First-principles data

We ran r²SCAN on trigonal Cr3GaCN (space group No. 164) and found that its Cr 3d partial density of states at the Fermi level per eV per Cr atom is 0.71, its Ga 4s partial density of states at the Fermi level per eV per Ga atom is 0.033, its Ga 4p partial density of states at the Fermi level per eV per Ga atom is 0.13, its C 2p partial density of states at the Fermi level per eV per C atom is 0.22 and its N 2p partial density of states at the Fermi level per eV per N atom is 0.044.
We ran r²SCAN on tetragonal Y2MgRh5Ge2 (space group No. 127) and found that its Y 4d partial density of states at the Fermi level per eV per Y atom is 0.25, its Rh 4d partial density of states at the Fermi level per eV per Rh atom is 0.26, its Ge 4s partial density of states at the Fermi level per eV per Ge atom is 0.041 and its Ge 4p partial density of states at the Fermi level per eV per Ge atom is 0.17.
We ran r²SCAN on ZrSi (space group Pnma) and found that its Zr 4d partial density of states at the Fermi level per eV per Zr atom is 0.43 and its Si 3p partial density of states at the Fermi level per eV per Si atom is 0.084.
We ran r²SCAN on tetragonal MgZrCu (space group No. 107) and found that its Zr 4d partial density of states at the Fermi level per eV per Zr atom is 1.37 and its Cu 3d partial density of states at the Fermi level per eV per Cu atom is 0.14.
We ran r2SCAN+U on Ni15O16 (space group R-3m) and found that its Ni 3d partial density of states at the Fermi level per eV per Ni atom is 0.11 and its O 2p partial density of states at the Fermi level per eV per O atom is 0.22.
When EuPd2Ge (space group Pnma) is calculated with r²SCAN, the Eu 5d partial density of states at the Fermi level per eV per Eu atom is 0.37, the Eu 4f partial density of states at the Fermi level per eV per Eu atom is 2.10, the Pd 4d partial density of states at the Fermi level per eV per Pd atom is 0.23, the Ge 4s partial density of states at the Fermi level per eV per Ge atom is 0.034 and the Ge 4p partial density of states at the Fermi level per eV per Ge atom is 0.53.
When monoclinic BaSr3Ni2 (space group No. 12) is calculated with r2SCAN+rVV10, the Ba 5d partial density of states at the Fermi level per eV per Ba atom is 0.79, the Sr 4d partial density of states at the Fermi level per eV per Sr atom is 0.55 and the Ni 3d partial density of states at the Fermi level per eV per Ni atom is 0.49.
We ran r²SCAN on orthorhombic Hf3Ru4P4 (space group No. 71) and found that its Hf 5d partial density of states at the Fermi level per eV per Hf atom is 0.45, its Ru 4d partial density of states at the Fermi level per eV per Ru atom is 0.58 and its P 3p partial density of states at the Fermi level per eV per P atom is 0.13.
We ran r²SCAN on orthorhombic Y7Fe2Te2 (space group No. 44) and found that its Y 4d partial density of states at the Fermi level per eV per Y atom is 0.37, its Fe 3d partial density of states at the Fermi level per eV per Fe atom is 0.22, its Te 5s partial density of states at the Fermi level per eV per Te atom is 0.006 and its Te 5p partial density of states at the Fermi level per eV per Te atom is 0.036.
We ran r²SCAN on hexagonal La5Pb3Sb (space group No. 193) and found that its La 5d partial density of states at the Fermi level per eV per La atom is 0.40, its La 4f partial density of states at the Fermi level per eV per La atom is 0.029, its Pb 6s partial density of states at the Fermi level per eV per Pb atom is 0.005, its Pb 6p partial density of states at the Fermi level per eV per Pb atom is 0.069, its Sb 5s partial density of states at the Fermi level per eV per Sb atom is 0.002 and its Sb 5p partial density of states at the Fermi level per eV per Sb atom is 0.13.
When orthorhombic Bi3AuO7 (space group No. 20) is calculated with r²SCAN, the Bi 6s partial density of states at the Fermi level per eV per Bi atom is 0.10, the Bi 6p partial density of states at the Fermi level per eV per Bi atom is 0.007, the Au 5d partial density of states at the Fermi level per eV per Au atom is 0.12 and the O 2p partial density of states at the Fermi level per eV per O atom is 0.16.
When orthorhombic BaCoP (space group No. 64) is calculated with r²SCAN, the Ba 5d partial density of states at the Fermi level per eV per Ba atom is 0.28, the Co 3d partial density of states at the Fermi level per eV per Co atom is 0.45 and the P 3p partial density of states at the Fermi level per eV per P atom is 0.18.
When hexagonal Ni6ZnSb (space group No. 187) is calculated with r²SCAN, the Ni 3d partial density of states at the Fermi level per eV per Ni atom is 0.73, the Zn 3d partial density of states at the Fermi level per eV per Zn atom is 0.009, the Sb 5s partial density of states at the Fermi level per eV per Sb atom is 0.021 and the Sb 5p partial density of states at the Fermi level per eV per Sb atom is 0.19.
When orthorhombic Y2Ni2Pt (space group No. 71) is calculated with r²SCAN, the Y 4d partial density of states at the Fermi level per eV per Y atom is 0.82, the Ni 3d partial density of states at the Fermi level per eV per Ni atom is 0.82 and the Pt 5d partial density of states at the Fermi level per eV per Pt atom is 0.55.
We ran r²SCAN on Li3WRh4 (space group I4/mmm) and found that its W 5d partial density of states at the Fermi level per eV per W atom is 0.42 and its Rh 4d partial density of states at the Fermi level per eV per Rh atom is 0.41.
We ran r²SCAN on Y6AgAu5 (space group Cmmm) and found that its Y 4d partial density of states at the Fermi level per eV per Y atom is 0.70, its Ag 4d partial density of states at the Fermi level per eV per Ag atom is 0.059 and its Au 5d partial density of states at the Fermi level per eV per Au atom is 0.081.
When MgHfCuIn (space group P4mm) is calculated with r²SCAN, the Hf 5d partial density of states at the Fermi level per eV per Hf atom is 1.39, the Cu 3d partial density of states at the Fermi level per eV per Cu atom is 0.16, the In 5s partial density of states at the Fermi level per eV per In atom is 0.080 and the In 5p partial density of states at the Fermi level per eV per In atom is 0.30.
When orthorhombic Mg2Pt3Si5 (space group No. 36) is calculated with r²SCAN, the Pt 5d partial density of states at the Fermi level per eV per Pt atom is 0.13 and the Si 3p partial density of states at the Fermi level per eV per Si atom is 0.24.
We ran r2SCAN+rVV10 on monoclinic La6Sb2Se3S (space group No. 12) and found that its La 5d partial density of states at the Fermi level per eV per La atom is 0.60, its La 4f partial density of states at the Fermi level per eV per La atom is 0.13, its Sb 5s partial density of states at the Fermi level per eV per Sb atom is 0.002, its Sb 5p partial density of states at the Fermi level per eV per Sb atom is 0.092, its Se 4p partial density of states at the Fermi level per eV per Se atom is 0.052 and its S 3p partial density of states at the Fermi level per eV per S atom is 0.046.
We ran r²SCAN on tetragonal CaY2GaN (space group No. 123) and found that its Ca 3d partial density of states at the Fermi level per eV per Ca atom is 0.054, its Y 4d partial density of states at the Fermi level per eV per Y atom is 0.13, its Ga 4s partial density of states at the Fermi level per eV per Ga atom is 0.002, its Ga 4p partial density of states at the Fermi level per eV per Ga atom is 0.050 and its N 2p partial density of states at the Fermi level per eV per N atom is 0.004.
We ran r²SCAN on Ni2Rh (space group Cmcm) and found that its Ni 3d partial density of states at the Fermi level per eV per Ni atom is 0.80 and its Rh 4d partial density of states at the Fermi level per eV per Rh atom is 0.71.
We ran r²SCAN on tetragonal MgCu4P3 (space group No. 123) and found that its Cu 3d partial density of states at the Fermi level per eV per Cu atom is 0.11 and its P 3p partial density of states at the Fermi level per eV per P atom is 0.30.
When tetragonal Ba2AuIn7 (space group No. 115) is calculated with r²SCAN, the Ba 5d partial density of states at the Fermi level per eV per Ba atom is 0.36, the Au 5d partial density of states at the Fermi level per eV per Au atom is 0.095, the In 5s partial density of states at the Fermi level per eV per In atom is 0.042 and the In 5p partial density of states at the Fermi level per eV per In atom is 0.30.
We ran r²SCAN on orthorhombic HfNb2C3 (space group No. 71) and found that its Hf 5d partial density of states at the Fermi level per eV per Hf atom is 0.21, its Nb 4d partial density of states at the Fermi level per eV per Nb atom is 0.48 and its C 2p partial density of states at the Fermi level per eV per C atom is 0.16.
When orthorhombic Y2PdGa (space group No. 38) is calculated with r²SCAN, the Y 4d partial density of states at the Fermi level per eV per Y atom is 0.76, the Pd 4d partial density of states at the Fermi level per eV per Pd atom is 0.15, the Ga 4s partial density of states at the Fermi level per eV per Ga atom is 0.020 and the Ga 4p partial density of states at the Fermi level per eV per Ga atom is 0.71.
When V6NiIr (space group Pm-3) is calculated with r²SCAN, the V 3d partial density of states at the Fermi level per eV per V atom is 0.97, the Ni 3d partial density of states at the Fermi level per eV per Ni atom is 1.02 and the Ir 5d partial density of states at the Fermi level per eV per Ir atom is 0.18.
We ran r²SCAN on monoclinic Sc3Co2Ge4 (space group No. 12) and found that its Sc 3d partial density of states at the Fermi level per eV per Sc atom is 0.70, its Co 3d partial density of states at the Fermi level per eV per Co atom is 0.78, its Ge 4s partial density of states at the Fermi level per eV per Ge atom is 0.017 and its Ge 4p partial density of states at the Fermi level per eV per Ge atom is 0.20.
We ran r²SCAN on monoclinic Pd8Ga2Si (space group No. 12) and found that its Pd 4d partial density of states at the Fermi level per eV per Pd atom is 0.23, its Ga 4s partial density of states at the Fermi level per eV per Ga atom is 0.079, its Ga 4p partial density of states at the Fermi level per eV per Ga atom is 0.33 and its Si 3p partial density of states at the Fermi level per eV per Si atom is 0.35.
When La8Co2Ag3 (space group C2/m) is calculated with r²SCAN, the La 5d partial density of states at the Fermi level per eV per La atom is 1.03, the La 4f partial density of states at the Fermi level per eV per La atom is 0.094, the Co 3d partial density of states at the Fermi level per eV per Co atom is 0.41 and the Ag 4d partial density of states at the Fermi level per eV per Ag atom is 0.037.
When Sr3Pd2Cu3 (space group Cmcm) is calculated with r²SCAN, the Sr 4d partial density of states at the Fermi level per eV per Sr atom is 0.37, the Pd 4d partial density of states at the Fermi level per eV per Pd atom is 0.13 and the Cu 3d partial density of states at the Fermi level per eV per Cu atom is 0.078.
We ran r²SCAN on Pt3In2As (space group Cmcm) and found that its Pt 5d partial density of states at the Fermi level per eV per Pt atom is 0.24, its In 5s partial density of states at the Fermi level per eV per In atom is 0.071, its In 5p partial density of states at the Fermi level per eV per In atom is 0.30, its As 4s partial density of states at the Fermi level per eV per As atom is 0.055 and its As 4p partial density of states at the Fermi level per eV per As atom is 0.38.
When triclinic Ca2CoPtO6 (space group No. 2) is calculated with r2SCAN+U, the Ca 3d partial density of states at the Fermi level per eV per Ca atom is 0.069, the Co 3d partial density of states at the Fermi level per eV per Co atom is 0.14, the Pt 5d partial density of states at the Fermi level per eV per Pt atom is 1.67 and the O 2p partial density of states at the Fermi level per eV per O atom is 0.51.